Computed values

Calculations on KCa4P2Br3 (R-3m) with HSE yield a calculated energy band gap of 2.47 eV. With r²SCAN, we obtain for the (20$\bar{2}$1) CuBe$_{3}$AlO$_{5}$ surface (P6$_{3}$mc) (remark: may be polar) a surface formation energy of 1.53 J m-2. Calculations on a neutral Ga vacancy in Ga3F8 (C2/c) (Ga-rich) with r²SCAN yield an E$_{form}$ of 0.29 eV. With r²SCAN, we obtain for SrAl$_{2}$C$_{2}$ (Amm2) an average volume per atom of 15.1 Å3/atom. With r2SCAN+rVV10, we obtain for Cu$_{4}$Sn$_{3}$As (P3m1) an average volume per atom of 17.9 Å3/atom. With r²SCAN, we obtain for Sc$_{6}$Al$_{4}$N$_{3}$ (C2/m) an incompressibility of 117 GPa. Calculations on CsCuSiTe2S (C2221) with GGA-PBEsol yield a formation energy per atom of -0.47 eV/atom. With rev-vdW-DF2, we obtain for AcHfPS2 (Pnma) a crystal density of 7.02 g cm⁻³ and a ΔE vs. competing phases of 144 meV per atom.